1. NaHo9Si6O26 in P3, #143: r2SCAN density 6.91 g/cm³, energy above competing phases 5 meV/atom
2. CeNiPb in F-43m, #216, (311) surface, no spin: r2SCAN (remark: may be polar) surface energy 1.35 J/m2
3. ZnIn2PbP4 in I-42m, #121: r2SCAN calculated least direct gap 0.34 eV
4. CuMg2GaS4 in Pmn21, #31: HSE06 calculated least direct gap 3.08 eV, calculated band gap with spin-orbit coupling 3.07 eV
5. CuMg2InS4 in Pmn21, #31: r2SCAN density 3.36 g/cm³, energy above competing phases 26 meV/atom, cohesive energy 3.82 eV/atom
6. HfNi2 in I4/mmm, (110) surface: r2SCAN (remark: on (110), with the saddle 0.45 eV below the gas) barrier to splitting gaseous NH3 in r2SCAN 0.00 eV
7. K2Sc3Te6 in C2/m: r2SCAN density 4.28 g/cm³, energy above competing phases 23 meV/atom, cohesive energy 3.87 eV/atom, states at Fermi level 0.19 per eV per atom
8. Sr3Sn2O7 in Cmcm, #63: a search for hops corrected in HSE06 (with a learned potential, which alone relaxed some or all structures) migration barrier for interstitial H along the easiest path, by HSE06 0.344 eV